Crystal	Symmetry	System	Method	Remark	Result
(10-10) Br3CsIn surface	R-3	slab thickness = 4.7 Å	LDA	doubtful: it includes the strain energy of another functional's geometry	γ_surf 0.25 J/m2
B2 AlRh	-	lithium replacing rhodium (Li_Rh), 1-in-32 replacement	PET-OMAD-S (machine-learned potential)	-	substitution energy E_sub 1.63 eV
(100) Ga2LaNiRu surface	P4/nmm	slab thickness = 8.7 Å	HSE06	doubtful	density of states within about 0.2 eV of the Fermi energy 0.392 states/eV per atom
AgHg2InS2Se2	Fmm2	-	LDA	doubtful: it includes the strain energy of another functional's geometry	energy relative to the composition-weighted average of AgHg2InS4 and AgHg2InSe4 in their I-42m forms 3.976 meV/atom
CaLaRuY2	P4/mmm	neutral missing lanthanum atom (v_La), 30-atom supercell, referenced to the pure elements	r²SCAN+SOC	doubtful: it includes the strain energy of another functional's geometry	ΔE_f 2.26 eV
AsC2SnTa4	P-6m2	-	PET-MAD-S 1.6 (machine-learned potential)	-	cell volume per atom 15.0 A^3/atom
(110) CoIrSc2 surface	Fm-3m	slab thickness = 11.1 Å	GGA-PBEsol	-	spin polarization near E_F -0.73 %; highest spin magnetic moment among all atomic sites 0.382 μB
TiTaAl4	Cmcm	(010) surface, 6.1 Å film	r²SCAN	-	γ_surf 1.89 J/m2
InBiS2	C2/m	(010) surface, 7.4 Å film	r²SCAN	-	electron affinity 4.45 eV
(010) FeGeMn surface	Pmmn	slab thickness = 5.7 Å	LDA	-	magnetic moment per atom 1.78 μB/atom
MoS8W2Zr	Cm	neutral lithium in an interstitial position (Li_i), 24 atoms per supercell	LDA	doubtful: the cells may differ in a second way, such as a distortion that only some of them made, so their differences needn't come from the stated change	density of states within about 0.4 eV of the Fermi energy 0.245 states/eV per atom
Cd2O6SbY	R3	-	r²SCAN	-	a-axis length 5.599 angstrom; lattice parameter c 14.55 angstrom
(10-10) C2MoV surface	P-3m1	slab thickness = 9.9 Å	LDA	-	vacuum work function 4.87 eV
Pd5In	R32	neutral Pd vacancy (next to 3 In and 9 Pd), 24-atom cell	r²SCAN+SOC	-	density of states within about 0.4 eV of the Fermi energy 0.832 states/eV per atom
Ag3Pt	Pm-3m	gold replacing platinum (Au_Pt), 1-in-8 replacement	r²SCAN	-	density of states within about 0.4 eV of the Fermi energy 0.257 states/eV per atom
BaIn2PtRh	P4/nmm	-	r²SCAN+SOC	-	density of states within about 0.2 eV of the Fermi energy 0.447 states/eV per atom
BSe	-	Al substituting for B in a sheet, 1 in 32	HSE06	-	electron affinity 2.70 eV
Sr4SSe3	P2/c	(110) surface, 11.0 Å film	GGA-PBEsol	-	IP 4.70 eV
As7BGa5In	R3m	tin replacing indium (Sn_In), 1-in-4 replacement	HSE06	doubtful: it includes the strain energy of another functional's geometry	substitution energy E_sub 0.68 eV
CuMo6Pt	Pm-3	-	EAM (force field)	-	G_H 100.0 GPa; aggregate Young's modulus Y (VRH) 261.4 GPa; maximum zone-centre vibrational frequency of the computational cell 345.6 cm-1; energy relative to the composition-weighted average of Mo3Pt and Mo3Cu in their Pm-3n forms -3.652 meV/atom; ν_VRH 0.306; speed of sound (longitudinal, polycrystalline) 5.706 km s⁻¹
Br3FeH4N	P6_3	carbon replacing nitrogen (C_N), 1-in-4 replacement	GGA-PBEsol	-	density of states within about 0.4 eV of the Fermi energy 0.302 states/eV per atom; spin polarization near E_F -99.26 %; cell spin magnetic moment 17 μB; highest spin magnetic moment among all atomic sites 3.590 μB
N5OZr6	C2/m	-	r²SCAN	-	average distance from N to its 6 nearest neighbors 2.280 angstrom
I6MnSbTl	P312	neutral lithium in an interstitial position (Li_i), 27-atom supercell, referenced to the pure elements	r²SCAN+rVV10	-	ΔE_f -0.76 eV
(001) BaLa2O6Sn surface	P2_1/c	slab thickness = 8.7 Å	GGA-PBEsol	-	electron affinity 1.18 eV